Computed values

According to r2SCAN+rVV10, Zr₂FeNi₉ (P4/mmm) has a density of states within about 0.4 eV of the Fermi level of 0.352 states/eV per atom, a spin polarisation near the Fermi level of -47.89 % and a largest spin moment on one atom of 3.350 μB. At the r²SCAN level, VCoNi₂Si₈ (R-3m) (P = 6 GPa) shows a density of states within about 0.4 eV of the Fermi level of 0.307 states/eV per atom. At the HSE06 level, Rh10SnGe5 (Pm) shows a density of states within about 0.4 eV of the Fermi level of 0.359 states/eV per atom. According to PBEsol+SOC, Sc₅Co₄Sb (P4/mmm) (ferromagnetic order) has a density of states within about 0.4 eV of the Fermi level of 0.568 states/eV per atom, a largest spin moment on one atom of 0.346 μB and a largest orbital moment on one atom, in size of 0.013 μB. At the PBEsol level, PbSi₇C₃Ge₅ (R3m) (P = 4 GPa) shows a density of states within about 0.4 eV of the Fermi level of 0.143 states/eV per atom. At the r²SCAN level, Ti₄SnSe₆Te₄ (P3m1) (using the Hf₄SnSe₆Te₄ cell parameters) shows a density of states within about 0.4 eV of the Fermi level of 0.521 states/eV per atom. At the vdW-DF-C09 level, CoAlSn (Pnma) (using the CoAlGe cell parameters) shows a density of states within about 0.4 eV of the Fermi level of 0.498 states/eV per atom. At the PBEsol level, Ti5CrMn6 (Immm) (at 7.5 GPa) shows a density of states within about 0.4 eV of the Fermi level of 0.887 states/eV per atom. According to rSCAN, CrRh2In (I4/mmm) has a density of states within about 0.4 eV of the Fermi level of 0.711 states/eV per atom and a largest spin moment on one atom of 2.800 μB. At the LDA level, NiGa₂P₃ (Cm) shows a density of states within about 0.4 eV of the Fermi level of 0.496 states/eV per atom. At the r2SCAN+rVV10 level, RuCo₃Si₈ (Cmmm) (P = 12 GPa) shows a density of states within about 0.4 eV of the Fermi level of 0.356 states/eV per atom. According to SCAN+rVV10, TaW₃S₈ (Imm2) (P = 3 GPa) has a density of states within about 0.4 eV of the Fermi level of 0.227 states/eV per atom. At the r²SCAN level, SnBi₃O₇ (C222₁) (remark: doubtful: the average over energy may be far from the value at the Fermi level itself, and can even change the other way) shows a density of states within about 0.4 eV of the Fermi level of 0.286 states/eV per atom. According to r²SCAN, VFeCoGa (P4₂/mmc) has a density of states within about 0.4 eV of the Fermi level of 0.382 states/eV per atom, a spin polarisation near the Fermi level of 78.79 % and a largest spin moment on one atom of 1.079 μB. At the MGGAC level, HfTaW₂O₈ (C2/m) (remark: doubtful: the cells may be in different spin or electronic states, so their differences needn't come from the stated change) shows a density of states within about 0.4 eV of the Fermi level of 0.545 states/eV per atom. According to PBEsol, V₁₁Co (Immm) (+2.4% [001] uniaxial strain) has a density of states within about 0.4 eV of the Fermi level of 1.278 states/eV per atom, an energy relative to the unstrained cell of 2.339 meV/atom and a uniaxial stress, positive in tension of 2.098 GPa. At the PBEsol level, Fe₅Pb (P4/mmm) (NSP calculation) shows a density of states within about 0.4 eV of the Fermi level of 2.211 states/eV per atom. At the PBEsol level, Mn2CuAu3 (Cmmm) shows a density of states within about 0.4 eV of the Fermi level of 0.606 states/eV per atom and a largest spin moment on one atom of 3.788 μB. At the r2SCAN+rVV10 level, NbSTe (Cm) (at 6 GPa) (remark: doubtful: the average over energy may be far from the value at the Fermi level itself, and can even change the other way) shows a density of states within about 0.4 eV of the Fermi level of 0.611 states/eV per atom. According to HSE06+D3(BJ), Pd₃TaTeSe₇ (Pm) (-1.2% [001] uniaxial strain) has a density of states within about 0.4 eV of the Fermi level of 0.297 states/eV per atom, an energy relative to the unstrained cell of 0.754 meV/atom and a uniaxial stress, positive in tension of -0.999 GPa. According to r²SCAN, WMo₄Si₃ (I4/mcm) (sheared by +2.25% between the [100] and [001] axes) has a density of states within about 0.4 eV of the Fermi level of 0.615 states/eV per atom, an energy relative to the unstrained cell of 2.499 meV/atom and a shear stress of 2.497 GPa. At the LDA level, Th3P4-type La₃Te₄ shows a density of states within about 0.4 eV of the Fermi level of 0.827 states/eV per atom. At the r²SCAN level, Zr₅CdPb₃ (P6₃/mcm) ((0001) in-plane biaxial strain of +0.5%) shows a density of states within about 0.4 eV of the Fermi level of 0.729 states/eV per atom, an energy relative to the unstrained cell of 0.745 meV/atom and a mean in-plane stress, positive in tension of 1.174 GPa. According to r2SCAN+D3(BJ), TiRuSi (Pnma) (+1% [010] uniaxial strain) (remark: doubtful: the average over energy may be far from the value at the Fermi level itself, and can even change the other way) has a density of states within about 0.4 eV of the Fermi level of 0.424 states/eV per atom.